Computed values

SnHf5Sb2 (space group I4/mcm, #140), (101) slab, d_slab = 5.0 Å / r2SCAN meta-GGA / density of states N(E) averaged over approximately E_F ± 0.2 eV 0.839 states/eV per atom
AgFeY3 (space group P21/m, #11), (010) slab, d_slab = 3.8 Å / SG4 / density of states N(E) averaged over approximately E_F ± 0.2 eV 0.855 states/eV per atom